Computed values

| Crystal | Symmetry | Theory | Result |
|---|---|---|---|
| orthorhombic Co2Zr2Si | No. 65 | r2SCAN meta-GGA | K_0 122 GPa |
| triclinic Cd2BaSi3O9 | No. 2 | r2SCAN meta-GGA | Si–O nearest-neighbor distance 1.58 Å; Cd–O nearest-neighbor distance 2.25 Å; Ba–O nearest-neighbor distance 2.57 Å |
| monoclinic TlPaB2O6 | No. 15 | r2SCAN meta-GGA | mean atoms-in-molecules (AIM) charge on Tl 0.83 e; mean atoms-in-molecules (AIM) charge on Pa 3.11 e; mean atoms-in-molecules (AIM) charge on B 2.42 e; mean atoms-in-molecules (AIM) charge on O -1.46 e |
| hexagonal AuAgBa | No. 187 | r2SCAN meta-GGA | interband imaginary permittivity ε″ at 3 eV 3.1; interband imaginary permittivity ε″ at 5 eV 4.2 |
| orthorhombic NpO2Cl2 | No. 62 | r2SCAN meta-GGA | E_hull 0.0 meV/atom; E_coh 4.93 eV per atom; ρ_calc 5.27 g/cc; formation energy E_f calculated with spin–orbit coupling (SOC) -2.417 eV per atom |
| triclinic V4Co3CaO12 | No. 1 | r2SCAN+U | VB1–VB2 splitting in the spin channel of the VBM 0.12 eV |
| tetragonal ZnIr5Fe4 | No. 123 | r2SCAN meta-GGA | mean atomic volume 13.4 Å³/atom |
| monoclinic Zn2Pt3Pd4 | No. 12 | r2SCAN meta-GGA | bulk resistivity times mean free path along the axis where the product is largest 19.4 ×10⁻¹⁶ Ω m² |
| monoclinic Pt4IrRh3 | No. 12 | r2SCAN meta-GGA | unscreened Drude ħω_p 7.65 eV; minimum principal-axis bare plasma energy ħω_p,min 7.37 eV; plasmonic figure of merit −ε′/ε″ at 633 nm 1.3; solar absorptance α_s (opaque) 17 %; daylight transmission at 10 nm thickness 13 %; width of the energy range where the principal components of Re ε differ in sign 0.00 eV |
| monoclinic ThY2Cs3S6 | No. 12 | r2SCAN+rVV10 | Y 4d partial density of states at the Fermi level per eV per Y atom 0.77; Th 6d partial density of states at the Fermi level per eV per Th atom 0.86; Th 5f partial density of states at the Fermi level per eV per Th atom 0.20; S 3p partial density of states at the Fermi level per eV per S atom 0.052 |
| tetragonal Pu2CuLiO2Se2 | No. 115 | r2SCAN meta-GGA | μ_Pu 4.36 μ_B |
| orthorhombic HgCa2Sb | No. 38 | r2SCAN+rVV10 | Ca 3d partial density of states at the Fermi level per eV per Ca atom 0.23; Hg 5d partial density of states at the Fermi level per eV per Hg atom 0.007; Sb 5s partial density of states at the Fermi level per eV per Sb atom 0.010; Sb 5p partial density of states at the Fermi level per eV per Sb atom 0.039 |
| rhombohedral Al2Pt4MnMg | No. 166 | r2SCAN meta-GGA | computed fundamental gap including spin–orbit effects 0.00 eV |
| MgMnSn4 | I4/mcm | r2SCAN meta-GGA | C11 97.4 GPa; C12 29.3 GPa; C13 29.0 GPa; C33 92.4 GPa; C44 21.9 GPa; C66 26.5 GPa |
| tetragonal PtBa5Se4 | No. 139 | r2SCAN+rVV10 | Ba–Pt nearest-neighbor distance 3.20 Å; Ba–Se nearest-neighbor distance 3.26 Å |
| monoclinic IrRhV2Ge2 | No. 6 | r2SCAN meta-GGA | Rh–Ge nearest-neighbor distance 2.48 Å; Ir–Ge nearest-neighbor distance 2.50 Å; V–Rh nearest-neighbor distance 2.50 Å |
| In4Bi | P-3m1 | r2SCAN+rVV10 | In–In nearest-neighbor distance 3.32 Å; Bi–Bi nearest-neighbor distance 3.37 Å |
| HgZr(AsO4)2 | C2/m | r2SCAN meta-GGA | electric field gradient (EFG) V_zz at zirconium nuclei -3.91 ×10²¹ V/m²; Zr quadrupolar asymmetry parameter η_Q 0.90; Zr quadrupolar coupling magnitude 16.6 MHz; maximum zirconium nuclear quadrupole resonance (NQR) frequency 4.47 MHz; electric field gradient (EFG) V_zz at arsenic nuclei 1.81 ×10²¹ V/m²; As quadrupolar asymmetry parameter η_Q 0.40 |
| rhombohedral MgK4Br6 | No. 167 | r2SCAN+rVV10 | Br quadrupolar coupling magnitude 67.3 MHz; maximum bromine nuclear quadrupole resonance (NQR) frequency 34.2 MHz |
| Ta2Pd4Pt | C2/m | r2SCAN meta-GGA | computed band gap E_g 0.00 eV |
| hexagonal ZnCaGe | No. 194 | r2SCAN meta-GGA | interband imaginary permittivity ε″ at 0.5 eV 1.9; interband imaginary permittivity ε″ at 0.75 eV 0.05; interband imaginary permittivity ε″ at 1 eV 0.06; interband imaginary permittivity ε″ at 1.25 eV 12; interband imaginary permittivity ε″ at 1.5 eV 31; interband imaginary permittivity ε″ at 2 eV 27 |
| Ca2NpVO6 | P21/c | r2SCAN shifted to the HSE06 gap | computed energy difference ΔE (absorption onset minus band gap) 0.22 eV; energy at which direct absorption first reaches 10 per micrometre 2.27 eV; direct absorption coefficient at 589 nm 0.33 per μm; maximum theoretical PV efficiency for a 0.5-micrometer-thick absorber (direct absorption only) 17.6 % |
| Sn2TeSe | R3m | r2SCAN+rVV10 | interband imaginary permittivity ε″ at 0.5 eV 0.00; interband imaginary permittivity ε″ at 0.75 eV 0.08; interband imaginary permittivity ε″ at 1 eV 8.1; interband imaginary permittivity ε″ at 1.25 eV 14; interband imaginary permittivity ε″ at 1.5 eV 12; interband imaginary permittivity ε″ at 2 eV 19 |
| InGa | P21/m | r2SCAN meta-GGA | formation energy per atom 0.05 eV per atom |
| monoclinic Bi2AuPdBa | No. 11 | r2SCAN+rVV10 | L* (CIELAB colour) 74; a* value 2; b* (CIELAB color) 1; CIELAB chroma 2 |
| rhombohedral Fe8TaTi3 | No. 160 | r2SCAN meta-GGA | magnitude of the Ta spin magnetic moment with spin-orbit coupling 0.57 μ_B; magnitude of the Fe spin magnetic moment with spin-orbit coupling 2.44 μ_B; spin contribution to the total magnetic moment with SOC 14.04 μB per formula unit |
| tetragonal Bi2O2BrCl | No. 99 | r2SCAN+rVV10 | Bi–O nearest-neighbor distance 2.31 Å; Bi–Cl nearest-neighbor distance 3.06 Å; Bi–Br nearest-neighbor distance 3.17 Å |
| Sc6CrTe2 | P-62m | r2SCAN meta-GGA | largest on-site spin moment (sphere-integrated) 2.99 μ_B |
| tetragonal Co2CaSi2 | No. 139 | r2SCAN meta-GGA | reflectance trough wavelength 520 nm; R at the reflectance dip 34 % |
| orthorhombic VGaBeO4 | No. 63 | r2SCAN+U | formation energy per atom -2.50 eV per atom |
| monoclinic Mo2NaO2Cl6 | No. 12 | HSE06 hybrid DFT | computed band gap E_g 0.00 eV |
| tetragonal UCs2Se2Br2 | No. 139 | r2SCAN+rVV10 | U–Se nearest-neighbor distance 2.76 Å; U–Br nearest-neighbor distance 2.92 Å; Cs–Br nearest-neighbor distance 3.61 Å |